DFT results

r2SCAN + spin-orbit coupling predicts that anti-NiAs-type NbN (remark: The undoped crystal's own electrons and holes change the coefficient by 10 μV/K or more up to 10²¹ per cm³ at 300 K, up to 10²¹ at 600 K and up to 10²¹ at 900 K, and the second set's often at heavier doping and lower temperature too. Those values hang on the overlap, and on giving electrons and holes the same relaxation time. r2SCAN can close a real gap. HSE06 gives these bands no gap) has a undoped carriers of each sign (300 K) of 2.8e+21 per cm³, a undoped carriers of each sign (600 K) of 2.8e+21 per cm³ and a undoped carriers of each sign (900 K) of 2.9e+21 per cm³.
r2SCAN + spin-orbit coupling gives Ge4 S1 Te3 (space group P2/c, no. 13) (remark: The undoped crystal's own electrons and holes change the coefficient by 10 μV/K or more up to 10¹⁸ per cm³ at 600 K and up to 10¹⁹ at 900 K, and the second set's often at heavier doping and lower temperature too. Those values hang on the gap, and on giving electrons and holes the same relaxation time. r2SCAN usually makes a gap too narrow. HSE06 gives these bands a gap of 0.65 eV) a undoped carriers of each sign (300 K) of 3.4e+15 per cm³, a undoped carriers of each sign (600 K) of 7.5e+17 per cm³ and a undoped carriers of each sign (900 K) of 8e+18 per cm³.
HSE06 gives DyCdGa (space group P-62m) a undoped carriers of each sign (300 K) of 3.5e+20 per cm³, a undoped carriers of each sign (600 K) of 3.8e+20 per cm³ and a undoped carriers of each sign (900 K) of 4.5e+20 per cm³.
r2SCAN + spin-orbit coupling predicts that Cd2Zn2TeSe3 (space group C2) has a undoped carriers of each sign (600 K) of 1.4e+14 per cm³ and a undoped carriers of each sign (900 K) of 1.4e+16 per cm³.
r2SCAN + spin-orbit coupling predicts that As2 Ba1 Ge2 (space group P42mc, no. 105) (remark: The undoped crystal's own electrons and holes change the coefficient by 10 μV/K or more up to 10¹⁸ per cm³ at 600 K and up to 10¹⁹ at 900 K, and the second set's often at heavier doping and lower temperature too. Those values hang on the gap, and on giving electrons and holes the same relaxation time. r2SCAN usually makes a gap too narrow. HSE06 gives these bands a gap of 0.69 eV) has a undoped carriers of each sign (300 K) of 2.4e+15 per cm³, a undoped carriers of each sign (600 K) of 4.7e+17 per cm³ and a undoped carriers of each sign (900 K) of 3.8e+18 per cm³.
HSE06 + spin-orbit coupling predicts that Ag2 As1 Cu1 Se4 (space group I-4, no. 82) has a undoped carriers of each sign (300 K) of 9.3e+14 per cm³, a undoped carriers of each sign (600 K) of 1.9e+17 per cm³ and a undoped carriers of each sign (900 K) of 2.2e+18 per cm³.
HSE06 + spin-orbit coupling gives S6 Sn2 Te1 (space group P-31m, no. 162) a undoped carriers of each sign (900 K) of 4.4e+16 per cm³.
r2SCAN + spin-orbit coupling predicts that Ga4 Ge1 Sb2 Te1 (space group I-42m, no. 121) (remark: The undoped crystal's own electrons and holes change the coefficient by 10 μV/K or more up to 10¹⁸ per cm³ at 600 K and up to 10¹⁹ at 900 K, and the second set's often at heavier doping and lower temperature too. Those values, of which some even have their sign reversed, hang on the gap, and on giving electrons and holes the same relaxation time. r2SCAN usually makes a gap too narrow. HSE06 gives these bands a gap of 0.74 eV) has a undoped carriers of each sign (300 K) of 1.7e+15 per cm³, a undoped carriers of each sign (600 K) of 3e+17 per cm³ and a undoped carriers of each sign (900 K) of 2.4e+18 per cm³.
HSE06 + spin-orbit coupling gives As1 P3 Sn2 Zn2 (space group C2, no. 5) a undoped carriers of each sign (900 K) of 4e+15 per cm³.
HSE06 + spin-orbit coupling gives Al1 Ga2 Sb3 (space group I-4m2, no. 119) a undoped carriers of each sign (600 K) of 1.7e+15 per cm³ and a undoped carriers of each sign (900 K) of 9.7e+16 per cm³.
r2SCAN + spin-orbit coupling predicts that As2 Cs2 Pd1 (space group Cmcm, no. 63) (remark: The undoped crystal's own electrons and holes change the coefficient by 10 μV/K or more up to 10¹⁹ per cm³ at 900 K, and the second set's often at heavier doping and lower temperature too. Those values hang on the gap, and on giving electrons and holes the same relaxation time. r2SCAN usually makes a gap too narrow. HSE06 gives these bands a gap of 1.40 eV) has a undoped carriers of each sign (600 K) of 2.4e+16 per cm³ and a undoped carriers of each sign (900 K) of 1.2e+18 per cm³.
r2SCAN + spin-orbit coupling gives Ag2 Bi1 Sc1 Se4 (space group P2/m, no. 10) (remark: The undoped crystal's own electrons and holes change the coefficient by 10 μV/K or more up to 10¹⁸ per cm³ at 600 K and up to 10¹⁹ at 900 K, and the second set's often at heavier doping and lower temperature too. Those values hang on the gap, and on giving electrons and holes the same relaxation time. r2SCAN usually makes a gap too narrow. HSE06 gives these bands a gap of 0.70 eV) a undoped carriers of each sign (300 K) of 4.4e+14 per cm³, a undoped carriers of each sign (600 K) of 2.1e+17 per cm³ and a undoped carriers of each sign (900 K) of 2.7e+18 per cm³.
r2SCAN + spin-orbit coupling gives Mg2 P2 Zn1 (space group P3m1, no. 156) a undoped carriers of each sign (900 K) of 2.4e+16 per cm³.
HSE06 + spin-orbit coupling gives Al8 As7 Sb1 (space group F-43m, no. 216) a undoped carriers of each sign (900 K) of 2.8e+15 per cm³.
HSE06 + spin-orbit coupling predicts that Mg1 Si1 Sr1 (space group Pnma, no. 62) has a undoped carriers of each sign (300 K) of 1.2e+16 per cm³, a undoped carriers of each sign (600 K) of 1.2e+18 per cm³ and a undoped carriers of each sign (900 K) of 8.6e+18 per cm³.
r2SCAN + spin-orbit coupling gives Cu3VSe4 (space group P-43m) (remark: The undoped crystal's own electrons and holes change the coefficient by 10 μV/K or more up to 10¹⁸ per cm³ at 900 K, and the second set's often at heavier doping and lower temperature too. Those values hang on the gap, and on giving electrons and holes the same relaxation time. r2SCAN usually makes a gap too narrow. HSE06 gives these bands a gap of 1.69 eV) a undoped carriers of each sign (600 K) of 2.8e+16 per cm³ and a undoped carriers of each sign (900 K) of 1.4e+18 per cm³.
HSE06 predicts that Nd2BiN (space group P4/nmm) has a undoped carriers of each sign (300 K) of 9.9e+19 per cm³, a undoped carriers of each sign (600 K) of 1.3e+20 per cm³ and a undoped carriers of each sign (900 K) of 1.7e+20 per cm³.
HSE06 + spin-orbit coupling predicts that AgInTeSe (space group Cc) has a undoped carriers of each sign (600 K) of 3.4e+15 per cm³ and a undoped carriers of each sign (900 K) of 1e+17 per cm³.
r2SCAN + spin-orbit coupling predicts that As1 S2 Sb2 (space group C2/m, no. 12) (remark: The undoped crystal's own electrons and holes change the coefficient by 10 μV/K or more up to 10¹⁸ per cm³ at 600 K and up to 10¹⁹ at 900 K, and the second set's often at heavier doping and lower temperature too. Those values, of which some even have their sign reversed, hang on the gap, and on giving electrons and holes the same relaxation time. r2SCAN usually makes a gap too narrow. HSE06 gives these bands a gap of 0.59 eV) has a undoped carriers of each sign (300 K) of 9.1e+15 per cm³, a undoped carriers of each sign (600 K) of 7.5e+17 per cm³ and a undoped carriers of each sign (900 K) of 4.7e+18 per cm³.
HSE06 gives B1 Nd1 Pt3 (space group P4mm, no. 99) a undoped carriers of each sign (300 K) of 2e+21 per cm³, a undoped carriers of each sign (600 K) of 2.1e+21 per cm³ and a undoped carriers of each sign (900 K) of 2.1e+21 per cm³.
r2SCAN + spin-orbit coupling predicts that In7 Te10 (space group R32, no. 155) (remark: The undoped crystal's own electrons and holes change the coefficient by 10 μV/K or more up to 10¹⁸ per cm³ at 900 K, and the second set's often at heavier doping and lower temperature too. Those values hang on the gap, and on giving electrons and holes the same relaxation time. r2SCAN usually makes a gap too narrow. In the DFT code and without spin-orbit coupling, HSE06 gives these bands a gap of 1.72 eV) has a undoped carriers of each sign (600 K) of 1.4e+15 per cm³ and a undoped carriers of each sign (900 K) of 1.6e+17 per cm³.
HSE06 + spin-orbit coupling predicts that Ir1 Sc1 Si1 (space group Pnma, no. 62) has a undoped carriers of each sign (300 K) of 2.6e+20 per cm³, a undoped carriers of each sign (600 K) of 3.4e+20 per cm³ and a undoped carriers of each sign (900 K) of 4.5e+20 per cm³.
r2SCAN + spin-orbit coupling gives Cu2AuAsSe4 (space group I-42m) (remark: The undoped crystal's own electrons and holes change the coefficient by 10 μV/K or more up to 10²¹ per cm³ at 300 K, up to 10²¹ at 600 K and up to 10²¹ at 900 K, and the second set's often at heavier doping and lower temperature too. Those values hang on the overlap, and on giving electrons and holes the same relaxation time. r2SCAN can close a real gap) a undoped carriers of each sign (300 K) of 3e+20 per cm³, a undoped carriers of each sign (600 K) of 3.8e+20 per cm³ and a undoped carriers of each sign (900 K) of 5.2e+20 per cm³.
r2SCAN + spin-orbit coupling predicts that Br1 Cu1 Te2 (space group P21/c, no. 14) (remark: The undoped crystal's own electrons and holes change the coefficient by 10 μV/K or more up to 10¹⁸ per cm³ at 600 K and up to 10²⁰ at 900 K, and the second set's often at heavier doping and lower temperature too. Those values, of which some even have their sign reversed, hang on the gap, and on giving electrons and holes the same relaxation time. r2SCAN usually makes a gap too narrow. HSE06 gives these bands a gap of 1.25 eV) has a undoped carriers of each sign (600 K) of 3.1e+17 per cm³ and a undoped carriers of each sign (900 K) of 6.2e+18 per cm³.